Calculations on a neutral Pb atom on Si's site in H-saturated Si(001)-(2×1) with in-plane strain ε_xx = ε_yy = −3.0% (2.22 nm² surface cell) with r2SCAN+rVV10 yield a Hirshfeld charge of the Pb atom (in the sixth atomic layer) of 0.08 e and a Hirshfeld charge of the Pb atom (in the ninth atomic layer) of 0.08 e.